Computed values

With hybrid DFT (HSE06), we obtain for a V_O–N complex near the a-Al2O3/bixbyite In2O3(001) interface (a-Al2O3 side of interface 1, d = 1.2 Å) (remark: one site in one model; a metastable level; includes a wider rearrangement of the stack; this method missed its lab check) a transition level above valence band of bixbyite In2O3 (+4/+3) of 2.32 eV and a transition level above valence band of bixbyite In2O3 (+3/+2) of 1.39 eV.